polar orthorhombic (Pca21) HfO2 with Ba on 3.12% of the cation sites and Mo on 3.12% of the cation sites, stress-free, one quasi-random Hf30BaMoO64 cell, single domain, axis 1 the long one and 3 along the polarization as counted from fluorite; HSE06 hybrid DFT (remark: not checked against measurements; functionals disagree widely); d33,f of a substrate-clamped film along the c axis -8.36 pm/V
reaction Cu(dmap)2(g) + [Al(N(CH3)2)3]2(g) → Cu(s) + 2 Al(N(CH3)2)2(dmap)(g) + 2 CH3NCH2(g) + H2(g), dmap: 1-dimethylamino-2-propoxide; ωB97M(2) with measured sublimation enthalpies (remark: the same calculation in ωB97M-V missed its lab check); ΔH(298 K) of reaction 0.26 eV
rhombohedral perovskite LaAlO3, Ta_i; HSE06 hybrid DFT (remark: a lower state may be missing; the guest may have taken a host atom's site; an unsure finite-size correction; this method missed its lab check on levels); zero-phonon line (ZPL) for hole capture at q = +4 3.26 eV; E_rel (h⁺ capture at q = +4) 0.88 eV; mean energy of the phonons coupled to hole capture by a centre of charge +4 63 meV; Huang–Rhys factor S (lower bound, hole capture, q = +4) 13.8; classical barrier ΔE_b for non-radiative hole capture in the +4 charge state 1.62 eV; luminescence peak if a centre of charge +4 captures a hole radiatively 2.38 eV
aqueous half-reaction [PtCl(OH)5]²⁻ + 2 H⁺ + 2 e⁻ → [PtCl(OH)3]²⁻ + 2 H2O; PBE0-D3(BJ)/SMD//B3LYP-D4 with no outer waters (remark: the same calculation in ωB97M-V/SMD missed its lab check; the method's mean absolute error on like measurements is 0.38 V); standard electrode potential relative to the standard hydrogen electrode (SHE) 0.91 V
a-Ga-Zn-O (cation ratio Ga:Zn = 1:1), Ga atom (bonded to 4 O; 3.06 Å from the defect) at interstitial H (charge -1; as H on metal; nearest metals Ga at 1.5 Å, Zn at 2.8 Å, Zn at 2.9 Å, Ga at 3.1 Å and Ga at 3.2 Å); LAK on r²SCAN geometries (remark: such values missed their lab check; a learned potential made the glass; usually not the lowest form at this charge); ⁷¹Ga C_Q -21.0 MHz
single Cs atom on freestanding pristine monolayer 1T-PtS2, at the transition state for passing through; r²SCAN+rVV10; vertical distance from the sheet midplane 0.55 Å; Q_B(Cs) 0.77 e; m_Hirshfeld(Cs) 0.02 μB; total magnetic moment 1 μB; nearest-neighbour Cs–S distance 3.03 Å; nearest-neighbour Cs–Pt distance 3.04 Å
TaSi2 (P6222), Ir migration by the vacancy mechanism, on Si's site, paired with a vacancy of Si; RPBE on r²SCAN geometries (remark: the same calculation in r2SCAN missed its lab check); Q at fixed vacancy concentration 0.64 eV
NH3(ads) → NH2(ads) + H(ads) on Ir(111) at a CH2CHCH2 precoverage of 1.9 nm⁻², 1.03 nm² cell; optB88-vdW//rev-vdW-DF2 (remark: not checked against measurements); reaction energy with each species adsorbed separately 0.26 eV
a-In-Ga-O (cation ratio In:Ga = 1:2), O atom (neighbours Ga at 1.86 Å (which has 4 O), Ga at 1.97 Å (4 O), Ga at 2.07 Å (5 O); 1.7 Å from the defect) at an O vacancy holding one H (charge 0; as H on metal; the missing O was bonded to 4 Ga; nearest metals Ga at 1.7 Å, Ga at 2.0 Å, Ga at 2.1 Å, Ga at 2.1 Å and Ga at 3.3 Å); r2SCAN meta-GGA (remark: not checked against measurements; a learned potential made the glass; this form is never the stable one in HSE06); Fermi contact coupling A_iso of ¹⁷O -77.0 MHz; principal ¹⁷O HFCC (smallest in magnitude) -61.0 MHz; intermediate-magnitude principal value of the ¹⁷O hyperfine tensor -61.0 MHz; ¹⁷O HFC tensor principal value of greatest magnitude -110 MHz
ZrC (Fm-3m), Au migration by the vacancy mechanism, on Zr's site, paired with a vacancy of Zr; RPBE on r²SCAN geometries (remark: the same calculation in r2SCAN missed its lab check; an upper bound; a lower path may be missing); Q at fixed vacancy concentration 1.74 eV
Si(100)-2×1 saturated with one NH2 and one H per dimer (NH2 groups aligned on one side of the row), band of the rock of NH2 bonded to Si (2 modes per cell) at the reacting site after the step N-H* + SiMe3(NMe2) → N-SiMe3* + HNMe2, 1.2 nm² cell; r²SCAN+rVV10 (remark: the product may have lower forms); intensity-weighted mean harmonic frequency 872 cm-1; harmonic frequency with H replaced by D 660 cm-1
single Al adatom on the Pt(100) surface; transition-state theory on r²SCAN+rVV10 (remark: this method missed its lab check on barriers); surface-diffusion hop rate per path, lowest-barrier direction, 25 °C 2.6e-11 s⁻¹; surface-diffusion hop rate per path, lowest-barrier direction, 100 °C 1.4e-06 s⁻¹; surface-diffusion hop rate per path, lowest-barrier direction, 250 °C 0.33 s⁻¹; surface-diffusion hop rate per path, lowest-barrier direction, 400 °C 320 s⁻¹
hydroxylated MgO(111), with 13.1 bridging OH per nm², after replacing 9.8 OH per nm² by Cl, 0.92 nm² cell; r²SCAN+rVV10 (remark: a rebuilt layer, which a real surface needn't reach; from a provisional projection); average ICOHP of the Cl-Mg bonds for added Cl coordinated to 2 Mg -1.53 eV; ICOBI-derived mean bond order of Cl–Mg bonds formed by added Cl having 2 Mg in the first coordination shell 0.21
I transfer from Al(CH3CH(CH2)CH3)I* to the Al-terminated D023-ZrAl3(110) surface, forming Al(CH3CH(CH2)CH3)* + I*; harmonic transition-state theory on RPBE//rev-vdW-DF2; log10 of the forward rate constant in s⁻¹ at 200 °C 12.5; log10 of the forward rate constant in s⁻¹ at 300 °C 12.5; log10 of the forward rate constant in s⁻¹ at 400 °C 12.5; log10(k_rev/s⁻¹) at 300 °C, per site at unit coverages 11.2
bare (110) face of RuAl, surface Ru atom (bonded to H, 6 Al and 4 Ru; level with the adsorbate-free surface's top heavy atom) beside intact adsorbed dicobalt hexacarbonyl tert-butylacetylene, coverage 1.00 per nm²; RPBE ΔSCF on r²SCAN+rVV10 geometries (remark: its lab check passed, but had no case like this; partly dissociated, with a bond stretched by over 18%; its calibration, in a metal, may not carry over; at best metastable, as a reacted form is lower); E_B(Ru 3d5/2) (E_F = 0, calibrated to one experimental line) 278.61 eV
wurtzite AlN (P63mc), Hf on Al's site next to a vacancy of N, net spin 1 μB at charge -1 and 0 μB at charge -2; HSE06 + one-dimensional multiphonon theory (remark: other routes probably dominate; such values missed their lab check badly, and real capture can be far faster); direct MPE electron capture cross section at room temperature (initial charge -1) 4.1e-21 cm²; direct MPE electron capture cross section at 150 K (initial charge -1) 9.9e-22 cm²; direct MPE electron capture cross section at 450 K (initial charge -1) 7.5e-21 cm²; electron capture coefficient C_n at room temperature by direct multiphonon capture, initial charge state -1 8.8e-14 cm³/s; E_σ for electron capture near 300 K, initial charge state q = -1 0.04 eV
interstitial oxygen near the interface between amorphous HfO2 and the underlying amorphous InGaZnO4, 0.0 Å into the amorphous HfO2 from interface 1, bonded to 2 O at charge +2, bonded to 1 Ga + 1 Hf + 1 Zn at charge -2; HSE06 hybrid DFT (remark: one site in one model); net spin magnetic moment in charge state +1 1 μB; nearest-neighbor distance of the O atom, to O, charge state +1 1.307 Å; intrinsic atomic orbital (IAO) partial charge of O in charge state +1 -0.23 e; largest Hirshfeld-projected spin on any one atom, an O atom, charge state +1 0.49 μB
transition state 2 of the aqueous H3O⁺ acid hydrolysis cleaving Si-N in Si(OH)3-N(CH3)SiH3, a cluster representing SiCN, 3 further explicit waters, etchant at 1 mol/L, associative path; at this point: Si-N breaks and H transfer; ωB97M-V/SMD//B3LYP-D4; Wiberg index of the scissile Si–N bond to the leaving group 0.16; charge of the central Si in Knizia's intrinsic atomic orbital scheme 1.92 e; net atomic charge of the leaving N from IAO population analysis -0.83 e
aqueous cleavage of the Si-O bond of Si(SiH3)3-OH (a cluster model of silicon) by acid hydrolysis with H3O⁺, 3 further explicit waters, etchant at 1 mol/L, associative path; ωB97M-V/C-PCM//B3LYP-D4 (remark: this method missed its lab check; probably too high, as the hydronium must stay beside the bond); Gibbs free energy of the reactant complex relative to the separated reactants at 25 °C 33.4 kJ mol⁻¹; Gibbs free energy of the intermediate (adduct) relative to the separated reactants at 25 °C 67.7 kJ mol⁻¹; Gibbs free energy of the product complex relative to the separated reactants at 25 °C 30.7 kJ mol⁻¹
underdense amorphous InGaZnO4 of density 4.75 g/cm³, Zn atom (bonded to 3 O and 1 H; to 4 O without the defect; 1.87 Å from the defect) at an O vacancy holding two H (charge 0; as two H on metals; the missing O was bonded to 1 In and 3 Zn; nearest metals Zn at 1.8 Å, In at 1.9 Å, Zn at 2.0 Å, Zn at 3.2 Å and Zn at 3.2 Å); r2SCAN meta-GGA (remark: not checked against measurements; a learned potential made the glass; includes a lasting rearrangement of the glass; with the core hole its sign may differ); Zn 1s binding energy shift without final-state effects, relative to the Zn average in the defect-free film 0.94 eV; Zn 1s binding energy shift in the initial-state approximation, relative to the same atom without the defect 0.72 eV
beta-Si3N4, Ir_Si, charge -2, spin 1/2, about C1 symmetry, nucleus: Si with 4 N at 1.63 to 1.75 Å, 3.16 Å from the atom with the most spin; HSE06 hybrid DFT (remark: the ground state is unsure; the isotropic part lacks core polarization); isotropic hyperfine constant a(²⁹Si) -7.43 MHz; anisotropic ²⁹Si hyperfine constant b (A∥ = a + 2b) -1.05 MHz
GaP, Si_Ga–V_Ga center, in its lowest form at each charge; HSE06 hybrid DFT (remark: the spin is unsure; not checked against measurements); (0/-) thermodynamic transition level above the valence band edge 0.59 eV; dε(0/-1)/dP, referenced to the VBM -16 meV/GPa; pressure coefficient of the depth of the (0/-1) charge transition level below the conduction band edge -4 meV/GPa
SiH3SiHSiH3 on NiSi(111) (Ni/Si termination) precovered by N,N′-dimethylacetamidinate at 1.9 per nm², 1.54 nm² cell, Me-amd: N,N'-dimethylacetamidinate; RPBE//rev-vdW-DF2 (remark: the same calculation in rev-vdW-DF2 missed its lab check on clean surfaces; the layer rearranges into a higher form than its reference, and a lower one may exist; the search may have missed a lower arrangement of the layer); formation energy relative to SiH4(g) and H2(g) -0.01 eV
oxygen vacancy (V_O) in amorphous indium gallium zinc oxide with In:Ga:Zn = 1:2:1, 171-atom sample no. 8; r²SCAN + transition-state theory (remark: a learned potential made the glass; not checked against measurements; corrected for the glass's own relaxation); lg(D_0 / cm² s⁻¹), charge state +2, Arrhenius fit over 100–400 °C -1.3
Ga(OH)2(H2O)-PH2 + Cl2 reaction in water (Ga–P bond oxidation, cluster model of GaP), 3 further explicit waters, etchant at 1 mol/L, multistep oxidation; LC-ωPBE-D3(BJ)/SMD//B3LYP-D4 (remark: this method missed its lab check; the change with temperature is unreliable; rough, as its top isn't a saddle; the metal has fewer neighbors than in many solids, so may react far more easily than its film; the metal may hold too few waters; ωB97M-V's barriers on metals are below measured ones); log10 of the Eyring rate constant per bond (s⁻¹) at 80 °C and 1 M etchant 11.9
α-cristobalite SiO2(101) with 4.9 single silanols per nm², band of the bend of OH bonded to Si (mixed with the Si-O stretch of OH bonded to Si; motion of the slab's own bonds; 3 modes per cell) at the reacting site before the step O-H* + Hf(OMe)4 → O-Hf(OMe)3* + MeOH, 1.6 nm² cell; rev-vdW-DF2 (remark: not checked against measurements); infrared intensity per cell for polarization perpendicular to the surface 40 km/mol
dissociation of adsorbed SiBr2I to adsorbed SiBrI and Br on Sc/Si-terminated ScSi(010) (unit cell with c < a < b); r²SCAN+rVV10//rev-vdW-DF2 (remark: not checked against measurements); reaction energy with each species adsorbed separately -1.14 eV
unmodified β-Ga2O3(010) surface, top Ga atom (originally bonded to 3 O) carrying 3 OiPr (the surface has 3 H on its O atoms), 1.37 nm² cell; r²SCAN+rVV10 (remark: the surface is metastable, as it has a lower form); Bader net atomic charge (NAC) of Ga 1.98 e; total ligand charge by Bader partitioning -1.95 e; displacement of the Ga atom away from the surface 1.66 Å; shortest Ga–surface bond length 1.87 Å; number of bonds still linking the Ga atom to the surface 2
the reaction RhCl2* → RhCl* + Cl* on Al/Rh-terminated RhAl(110) precovered with 7.9 CH per nm², 1.01 nm² cell; harmonic transition-state theory on r²SCAN+rVV10//rev-vdW-DF2 (remark: the same calculation in rev-vdW-DF2 missed its lab check on clean surfaces' barriers; the surface itself rearranges; the barrier may be too high, as the path starts above the reactants' lowest state; the saddle has no imaginary mode on a rigid slab; the layer rearranges into a higher form than its reference, and a lower one may exist; the search may have missed a lower arrangement of the layer; the barrier may be too low, as DFT didn't follow the whole path); log10 of the forward rate constant in s⁻¹ at 200 °C -5.7; log10 of the forward rate constant in s⁻¹ at 300 °C -2.5; log10 of the forward rate constant in s⁻¹ at 400 °C -0.2; log10(k_rev/s⁻¹) at 300 °C, per site at unit coverages 1.2
gas-phase dissociation NbCl4(OtBu)⁻ → NbCl3(OtBu)⁻ + Cl; ωB97M-V//ωB97X-D3(BJ) (remark: not checked against measurements); dissociation energy (T = 0 K) 4.08 eV
Co (P63/mmc), in shear on (10-10) along [-12-10], other stresses relaxed; GGA-PBEsol (remark: not checked against measurements; the functionals may not fail in the same way); engineering shear strain at peak shear stress 12.2 %
6-cation-layer (100) free-standing slab of GaN in the body-centred tetragonal (P42/mnm) phase, indexed on a 5.5 × 5.5 × 3.2 Å cell, 2×1 cell, with 4 H2O taken up on each face per 35 Å² cell; PBEsol on r²SCAN+rVV10 geometries (remark: not checked against measurements; sensitive to the arrangement of H); abs. face-to-face vacuum-level offset 0.00 eV